- dicobalt silicide deposited on silicon(111), with interfacial Zr: r2SCAN with HSE06 band edges (remark: this method failed its lab check) n-type barrier height 0.11 eV, p-type barrier height 1.01 eV
- Imm2 Cu2SnTe3(010) contact to Fd-3m calcium pyrotantalate (110): r2SCAN+rVV10 with HSE06 band edges (remark: this method failed a lab check: a barrier's change between two metals on one substrate) n-type barrier height 1.80 eV, p-type barrier height 1.91 eV
- 1L-hafnium nitride chloride/1L-molybdenum disulfide: r2SCAN+rVV10 binding energy E_b 15.08 meV/Å², interlayer distance 3.378 Å, interface dipole -0.089 eV
- P6/mmm magnesium diboride (10-11)/Ia-3 yttrium oxide (110): r2SCAN+rVV10 minimum distance across the interface d_min 1.47 Å, interface dipole 2.05 eV
- Pnma platinum monogermanide (001)/Fm-3m magnesium stannide (110): r2SCAN+rVV10 (remark: this method failed a lab check: work of separation) separation work 1.58 J m⁻²
- In in place of Si at the interface of SiO2 on Si(001), model with a dimer, 0.42×10¹⁴ per cm²: r2SCAN (remark: a nearly equal site gives another shift; includes band bending; an idealized interface; this method failed its lab check) electron potential energy step due to the dopant, SiO2 side minus Si side 0.21 eV
- Fm-3m calcium fluoride (111)/P42/mnm titanium dioxide (110): r2SCAN+rVV10 separation work 0.96 J m⁻², minimum distance across the interface d_min 1.94 Å, interface dipole -0.57 eV
- amorphous SrO on InAlAs2: r2SCAN with hybrid band edges (remark: a learned potential made the glass; this method failed its lab check) conduction band offset (CBO, SrO relative to InAlAs2) 1.174 eV, valence band offset (VBO, hole barrier) 1.589 eV
- interface of In0.5Ga0.5As with In0.9375Ga0.0625As0.5625P0.4375 grown on InP(001): HSE06 with spin–orbit coupling ΔE_c (In0.9375Ga0.0625As0.5625P0.4375 relative to In0.5Ga0.5As) 0.028 eV, ΔE_v (In0.5Ga0.5As relative to In0.9375Ga0.0625As0.5625P0.4375) 0.097 eV, calculated bandgap of In0.5Ga0.5As 0.652 eV, calculated bandgap of In0.9375Ga0.0625As0.5625P0.4375 0.778 eV
- Fm-3m barium telluride (100) on top of Pnma neodymium orthoborate (101): r2SCAN+rVV10 with HSE06 band edges (remark: 4f levels left out) ΔE_v (BaTe relative to NdBO3) 2.78 eV, ΔE_c (BaTe relative to NdBO3) -1.60 eV
- Pm-3n Nb3Pt(100) on Fm-3m ZrB12(100): r2SCAN+rVV10 separation work 5.45 J m⁻², minimum distance across the interface d_min 2.16 Å, ΔΦ (Nb3Pt relative to ZrB12) -0.45 eV
- I4/mcm strontium disulfide (112)/P41212 silica(100): r2SCAN+rVV10 minimum distance across the interface d_min 2.13 Å
- Pnnm chromium tetraboride (100)/F-43m NbRuSb(110): r2SCAN+rVV10 (remark: this method failed a lab check: work of separation) separation work 3.79 J m⁻²
- 1L-WSe2–Mg0.6Ga0.4O1.2 interface: r2SCAN (remark: a learned potential made the glass; this method failed its lab check) gate dielectric density 3.887 g cm⁻³, electronic dielectric constant of the gate insulator 3.088
- Fd-3m germanium(110) on top of I-42d zinc tin phosphide (110): r2SCAN+rVV10 (remark: not checked against measurements) ΔE_v (Ge relative to ZnSnP2) 0.77 eV, ΔE_c (Ge relative to ZnSnP2) -0.16 eV
- cadmium(0001) on a polar orthorhombic hafnia-structured zirconia(210) substrate: r2SCAN+rVV10 interfacial distance 2.41 Å